{"compound": "monoclinic Pb4SnS5", "space_group": "C2/m, monoclinic", "method": "r²SCAN", "remark": "doubtful", "hole mass (harmonic mean over directions) [m_e]": 0.122}
{"compound": "SrZrAs2O8", "space_group": "C2/m", "method": "r²SCAN", "remark": "doubtful", "hole mass (harmonic mean over directions) [m_e]": 4.589}
{"compound": "orthorhombic MgZn2S2Te", "space_group": "Imm2, orthorhombic", "method": "PBEsol+D3", "hole mass (harmonic mean over directions) [m_e]": 0.571}
{"compound": "tetragonal Ba2ZrPbO6", "space_group": "I4/m, tetragonal", "method": "mBEEF", "remark": "doubtful", "hole mass (harmonic mean over directions) [m_e]": 2.564}
{"compound": "Cs2Rb2AuIBr2", "space_group": "Cmmm", "method": "rMS-RPBEl", "remark": "doubtful", "hole mass (harmonic mean over directions) [m_e]": 3.412}
{"compound": "tetragonal K2TlVSe4", "space_group": "I-42m, tetragonal", "method": "PBEsol", "remark": "doubtful", "hole mass (harmonic mean over directions) [m_e]": 0.885}
{"compound": "cubic LiHfPtTl", "space_group": "F-43m, cubic", "method": "WC", "hole mass (harmonic mean over directions) [m_e]": 0.502}
{"compound": "monoclinic CaAgInSe3", "space_group": "Cm, monoclinic", "method": "PBEsol", "remark": "doubtful", "hole mass (harmonic mean over directions) [m_e]": 0.705}
{"compound": "orthorhombic Sc2S2Se", "space_group": "Immm, orthorhombic", "method": "PBEsol", "hole mass (harmonic mean over directions) [m_e]": 0.307, "shear modulus (Hill average) [GPa]": 36.20, "Young's modulus (Hill average) [GPa]": 90.01, "Poisson's ratio (Hill average)": 0.243, "longitudinal speed of sound in a polycrystal [km/s]": 5.509}
{"compound": "orthorhombic ScAl4P3Se3", "space_group": "Pmm2, orthorhombic", "method": "PBEsol", "hole mass (harmonic mean over directions) [m_e]": 0.740, "shear modulus (Hill average) [GPa]": 17.68, "Young's modulus (Hill average) [GPa]": 47.41, "Poisson's ratio (Hill average)": 0.341, "longitudinal speed of sound in a polycrystal [km/s]": 4.853}
{"compound": "trigonal NaAgPtF6", "space_group": "P312, trigonal", "method": "r²SCAN+D3(BJ)-ATM", "remark": "doubtful", "hole mass (harmonic mean over directions) [m_e]": 7.486}
{"compound": "orthorhombic Cs2CaTeS", "space_group": "Ima2, orthorhombic", "method": "optB88-vdW", "hole mass (harmonic mean over directions) [m_e]": 1.086, "highest zone-centre vibration of the computed cell [cm⁻¹]": 291.4}
{"compound": "Bi2S2Se", "space_group": "R-3m", "method": "rVV10", "hole mass (harmonic mean over directions) [m_e]": 0.380, "shear modulus (Hill average) [GPa]": 21.89, "Young's modulus (Hill average) [GPa]": 55.16, "elastic constant C11 [GPa]": 86.53, "elastic constant C12 [GPa]": 27.48}
{"compound": "Ga3AlSb3As", "space_group": "Cm", "method": "AM05", "remark": "doubtful: the gap is so narrow that the bands may be inverted", "hole mass (harmonic mean over directions) [m_e]": 0.062}
{"compound": "monoclinic Hg3TeS2", "space_group": "C2, monoclinic", "method": "PBEsol", "hole mass (harmonic mean over directions) [m_e]": 1.004, "shear modulus (Hill average) [GPa]": 12.29, "Young's modulus (Hill average) [GPa]": 30.72, "Poisson's ratio (Hill average)": 0.249, "longitudinal speed of sound in a polycrystal [km/s]": 2.084}
{"compound": "orthorhombic Cd2MgS2Te", "space_group": "Imm2, orthorhombic", "method": "mBEEF", "remark": "doubtful", "hole mass (harmonic mean over directions) [m_e]": 0.471}
{"compound": "monoclinic Ba2CaPbSe4", "space_group": "P2/m, monoclinic", "method": "optPBE-vdW", "remark": "doubtful", "hole mass (harmonic mean over directions) [m_e]": 0.627}
{"compound": "hexagonal NaGeAs", "space_group": "P63mc, hexagonal", "method": "revTPSS", "hole mass (harmonic mean over directions) [m_e]": 0.393}
{"compound": "monoclinic Sc2Se3", "space_group": "C2/m, monoclinic", "method": "r²SCAN", "hole mass (harmonic mean over directions) [m_e]": 0.348, "energy relative to the R-3 structure [meV/atom]": -16.03}
{"compound": "orthorhombic Sr3BaS4", "space_group": "Cmmm, orthorhombic", "method": "r²SCAN", "hole mass (harmonic mean over directions) [m_e]": 0.578}
{"compound": "orthorhombic Na4CuI5", "space_group": "Immm, orthorhombic", "method": "r²SCAN", "remark": "doubtful", "hole mass (harmonic mean over directions) [m_e]": 1.938}
{"compound": "BeHg2Zn2Se5", "space_group": "I-4m2", "method": "r²SCAN+rVV10", "hole mass (harmonic mean over directions) [m_e]": 0.192}
{"compound": "trigonal Ca4Zn4S5Se3", "space_group": "P3m1, trigonal", "method": "LDA", "hole mass (harmonic mean over directions) [m_e]": 0.488}
{"compound": "orthorhombic NaLi5TePo2", "space_group": "Imm2, orthorhombic", "method": "optB86b-vdW", "hole mass (harmonic mean over directions) [m_e]": 0.429}
{"compound": "trigonal Cd3Zn3Se5Te", "space_group": "P3m1, trigonal", "method": "r²SCAN", "hole mass (harmonic mean over directions) [m_e]": 0.313}
{"compound": "orthorhombic Cu2CdTiS2Se2", "space_group": "Fmm2, orthorhombic", "method": "r²SCAN", "remark": "doubtful", "hole mass (harmonic mean over directions) [m_e]": 0.973}
{"compound": "KNa2H3", "space_group": "Immm", "method": "r²SCAN+D3(BJ)", "remark": "doubtful", "hole mass (harmonic mean over directions) [m_e]": 1.901}
{"compound": "orthorhombic In2SnTeO8", "space_group": "Cmmm, orthorhombic", "method": "PBEsol", "hole mass (harmonic mean over directions) [m_e]": 1.509, "shear modulus (Hill average) [GPa]": 71.70, "Young's modulus (Hill average) [GPa]": 188.3, "Poisson's ratio (Hill average)": 0.313, "longitudinal speed of sound in a polycrystal [km/s]": 6.269}
{"compound": "orthorhombic Lu2HfO5", "space_group": "Cmcm, orthorhombic", "method": "PBEsol", "hole mass (harmonic mean over directions) [m_e]": 1.588, "shear modulus (Hill average) [GPa]": 56.79, "Young's modulus (Hill average) [GPa]": 152.3, "Poisson's ratio (Hill average)": 0.341, "longitudinal speed of sound in a polycrystal [km/s]": 5.224}
{"compound": "tetragonal Ag4TiTe4", "space_group": "I-42m, tetragonal", "method": "optB88-vdW", "hole mass (harmonic mean over directions) [m_e]": 0.769}
{"compound": "rhombohedral MgAsSe3", "space_group": "R-3, rhombohedral", "method": "mBEEF", "hole mass (harmonic mean over directions) [m_e]": 1.021}
{"compound": "rhombohedral ZnGa4P4S", "space_group": "R3m, rhombohedral", "method": "r²SCAN", "hole mass (harmonic mean over directions) [m_e]": 0.281}